{"compound": "lead phosphide PbP", "space_group": "No. 51", "method": "DFT (r2SCAN)", "ρ [g/cm³]": 6.67, "cohesion energy [eV atom⁻¹]": 3.07, "D(EF) [per eV per atom]": 0.374}